Computed values

| Formula | Space group | System | Functional | Remark | Result |
|---|---|---|---|---|---|
| N2SeS2O2 | C2/c, no. 15 | at 1.5 GPa | rVV10 | - | average volume per atom 16.3 A^3/atom |
| Ti3Ir2CuGa2Al | Amm2, no. 38 | - | SevenNet-0 (machine-learned potential) | - | K_0 130 GPa |
| AuAg3 | I4/mmm, no. 139 | (001) plane strained biaxially by -1% | MACE-MPA-0 (machine-learned potential) | - | average volume per atom 17.9 A^3/atom |
| SrRu2Si2 | I4/mmm, no. 139 | - | PET-OMAD-S (machine-learned potential) | - | Hill shear modulus 64.75 GPa; VRH Young's modulus 157.9 GPa; second-order elastic constant C11 212.9 GPa; second-order elastic constant C12 73.47 GPa; second-order elastic constant C13 55.47 GPa; second-order elastic constant C33 106.5 GPa |
| Mg3BeC8 | Immm, no. 71 | - | r²SCAN+rVV10 | doubtful: the cell and its end members may not have kept one structure | ΔE_mix vs. P42/mnm MgC2 and P42/mnm BeC2 69.96 meV/atom |
| RbK2InCl4 | P2/m, no. 10 | (001) plane strained biaxially by +0.75% | DFT-PBEsol | without LO-TO splitting | ω_max(Γ) 146 cm⁻¹ |
| Ti2PdRhZn2In2 | P-4m2, no. 115 | - | hybrid DFT (HSE06) | - | computed energy gap 0.00 eV |
| LiC2O2 | C2/m, no. 12 | (010) plane strained biaxially by +2% | hybrid DFT (HSE06) | - | lowest zone-centre optic mode frequency (negative when imaginary) 89.11 cm⁻¹ |
| CsRbTe | P4/nmm, no. 129 | - | PBEsol+D3(BJ)-ATM | - | second-order elastic constant C33 20.82 GPa; second-order elastic constant C44 4.18 GPa; Poisson's ratio ν_H in the Hill approximation 0.352; polycrystalline P-wave velocity 2.288 km/s; isotropic aggregate V_S 1.093 km/s; θ_D from elastic constants 99.30 K |
| RuCo2NiSi8 | P4/mmm, no. 123 | - | DFT-PBEsol | - | Hill shear modulus 42.35 GPa; VRH Young's modulus 118.1 GPa; second-order elastic constant C11 234.4 GPa; second-order elastic constant C12 158.6 GPa; second-order elastic constant C13 171.0 GPa; second-order elastic constant C33 203.5 GPa |
| SrAu2AlSn | Imm2, no. 44 | - | PBEsol+D3 | doubtful: it includes the strain energy of another functional's geometry | E_f -0.57 eV atom⁻¹ |
| LaNb2Ir2 | Fmmm, no. 69 | - | DFT-PBEsol | - | average volume per atom 20.7 A^3/atom |
| TiZnBi | I4/mmm, no. 139 | +1.8% shear deformation between [110] and [001] | PET-OMat-S (machine-learned potential) | without LO-TO splitting | ω_max(Γ) 236 cm⁻¹ |
| ordered MgSi0.5Ge0.5P2 | I-4, no. 82 | - | DFT-PBEsol | - | CBM effective mass 0.40 mₑ |
| zircon LuVO4 | - | uniaxial strain ε = +1.2% along [001] | DFT (r2SCAN) | - | strain energy 1.494 meV/atom; stress along the uniaxial loading direction (positive for tension) 3.092 GPa |
| ordered Cs0.5Na0.5ZnP | P-3m1, no. 164 | - | RS-DDH | - | computed minimum direct energy gap 1.493 eV |
| Ag2Cu4AsPS8 | Pm, no. 6 | - | MACE-MPA-0 (machine-learned potential) | - | K_0 56 GPa |
| Zn6SnO8 | Fm-3m | - | DFT-PBEsol | - | orientationally averaged effective hole mass (harmonic average) 0.813 mₑ; Hill shear modulus 59.48 GPa; VRH Young's modulus 157.9 GPa; second-order elastic constant C11 208.6 GPa; second-order elastic constant C12 124.4 GPa |
| CuPt | P4/nmm | - | DFT (r2SCAN) | - | lowest zone-centre optic mode frequency (negative when imaginary) 86.59 cm⁻¹ |
| Hf2V2CN3 | Cmmm, no. 65 | - | DFT-PBEsol | - | θ_D from elastic constants 625.6 K |
| HfVGe | P4/nmm, no. 129 | - | DFT-PBEsol | - | E_f -0.68 eV atom⁻¹ |
| FrK2F3 | P-3m1, no. 164 | - | hybrid DFT (HSE06) | - | average volume per atom 22.7 A^3/atom |
| ordered K0.5Na0.5MgAs | P4mm, no. 99 | - | DFT (r2SCAN) | - | average volume per atom 25.0 A^3/atom |
| VNiC | P-62m | on the lattice of TiNiC | hybrid DFT (HSE06) | - | computed energy gap 0.00 eV |